Computed values

We ran DFT-r2SCAN on Ti3Ta3Ir2 (space group R32) and found that its absorption of a small sphere in water (400 to 700 nm) is 11 μm²/μm³ and its absorption of a small sphere in water (700 to 1350 nm) is 3.4 μm²/μm³.